Calculated properties

crystal	symmetry	case	lab value	theory	remark	result
layered LiCrO2	R-3m	at 600 K	-	r2SCAN+U	-	a-axis phonon thermal conductivity κph 8.2 W m-1 K-1; κL along b 8.2 W m-1 K-1; κ_lat (c axis) 2.7 W m-1 K-1
tetragonal NiAlCrO4	P41	T/K = 600	-	r2SCAN+U	-	frequency ω at which the normalized cumulative κL reaches 50% 93 cm^-1; frequency ω at which the normalized cumulative κL reaches 90% 294 cm^-1
BaGa2O4	Cc	at 300 K	-	DFT (r2SCAN)	-	frequency ω at which the normalized cumulative κL reaches 50% 38 cm^-1; frequency ω at which the normalized cumulative κL reaches 90% 161 cm^-1
orthorhombic ZrZnGaAl	Pmmm	-	-	DFT (r2SCAN)	-	a-axis resistivity at 300 K 6.6 μΩ cm; electrical resistivity along the b axis at 300 K 7.6 μΩ cm; resistivity ρc at T = 300 K 7.1 μΩ cm
tetragonal Cu2CoSnS4	I-42m	T/K = 300	-	DFT (r2SCAN)	-	median mean free path of heat-carrying phonons 160 nm; v_median of heat-carrying phonons 2.4 km s⁻¹; median lifetime of heat-carrying phonons 66 ps
CsCl-type ZrOs	-	-	-	DFT (r2SCAN)	without LO-TO splitting	highest phonon wavenumber at q = 0 (without LO–TO splitting) 183 cm^-1
GeSi	Pmma	-	-	DFT (r2SCAN)	-	largest ωLO among the polar modes 371 cm^-1
orthorhombic Sr2BN2F	Pnma	-	-	DFT (r2SCAN)	-	averaged LO-phonon energy ELO 49 meV
trigonal BaMgVF6	P-31c	T/K = 300	-	r2SCAN+U	-	median mean free path of heat-carrying phonons 8.7 nm; v_median of heat-carrying phonons 2.5 km s⁻¹; median lifetime of heat-carrying phonons 3.3 ps
monoclinic Ba2SnSbAs	P21/m	electron transport	-	r2SCAN+SOC	The undoped crystal's own electrons and holes change the coefficient by 10 μV/K or more up to 10¹⁸ per cm³ at 300 K, up to 10¹⁹ at 600 K and up to 10¹⁹ at 900 K, and the second set's often at heavier doping and lower temperature too. Those values hang on the gap, and on giving electrons and holes the same relaxation time. r2SCAN usually makes a gap too narrow. HSE06 gives these bands a gap of 0.28 eV	largest ratio of power factor to scattering time at 300 K with a thermopower of at least 100 μV/K in magnitude 3.0 ×10¹⁰ W/(m K² s); largest ratio of power factor to scattering time at 600 K with a thermopower of at least 100 μV/K in magnitude 9.1 ×10¹⁰ W/(m K² s); largest ratio of power factor to scattering time at 900 K with a thermopower of at least 100 μV/K in magnitude 20 ×10¹⁰ W/(m K² s)
monoclinic CrPSe3S	C2/m	-	-	r2SCAN+rVV10	-	RMS atomic displacement (Se, a axis, 298 K) 0.107 Å; b-axis RMS displacement of Se at 298 K 0.115 Å; r.m.s. amplitude of thermal vibration of Se along the c-axis at T = 298 K 0.125 Å; RMS atomic displacement (S, a axis, 298 K) 0.094 Å; b-axis RMS displacement of S at 298 K 0.104 Å; r.m.s. amplitude of thermal vibration of S along the c-axis at T = 298 K 0.111 Å
monoclinic Zr2TiNi2Pd2As4	Pm	hole transport	-	HSE06+SOC	-	thermoelectric power at 300 K and a carrier density of 1e+18 cm⁻³ 2 μV/K; thermoelectric power at 300 K and a carrier density of 1e+19 cm⁻³ 3 μV/K; thermoelectric power at 300 K and a carrier density of 1e+20 cm⁻³ 10 μV/K; thermoelectric power at 300 K and a carrier density of 1e+21 cm⁻³ 29 μV/K
La2AgCuO2Te2	P-4m2	-	-	DFT (r2SCAN)	-	refractive index for light polarized perpendicular to the c axis 2.811; index of refraction for c-polarized light 2.691
CdGeN2	I-42d	-	-	DFT (r2SCAN)	-	largest electro-optic tensor element rij 0.30 pm/V; maximum electro-optic figure of merit n³r 4.73 pm/V; maximum electro-optic figure of merit n³r/ε (ε along the field) 0.42 pm/V
Na2MoO4	Fd-3m	-	optical gap 4.57 eV (absorption edge from [F(R)hv]^2 plot, UV-Vis diffuse reflectance)	DFT (r2SCAN)	-	theoretical Eg 4.9 eV
L10 FePt	P4/mmm	at 600 K	-	DFT (r2SCAN)	-	frequency ω at which the normalized cumulative κL reaches 50% 64 cm^-1; frequency ω at which the normalized cumulative κL reaches 90% 145 cm^-1